tetragonal BaCaZr2O6 (space group P4/mmm) | GGA-PBE | lowest optical phonon at the zone centre (negative if imaginary) -141.1 cm⁻¹ | mean electronic relative permittivity 4.757 | long-wavelength refractive index (mean over directions) 2.181 | birefringence (extraordinary less ordinary index) 0.000
tetragonal CsO2, (001) in-plane biaxial strain of -2.4% | PET-OMAD-S (machine-learned potential) | lowest optical phonon at the zone centre (negative if imaginary) 142.8 cm⁻¹
tetragonal TaCuAl2 (space group I4/mmm), lattice parameters set to TaTiAl2 values | GGA-PBE | lowest optical phonon at the zone centre (negative if imaginary) 27.49 cm⁻¹
CSi9 (space group R3m) | GFN1-xTB (tight binding) | lowest optical phonon at the zone centre (negative if imaginary) 46.72 cm⁻¹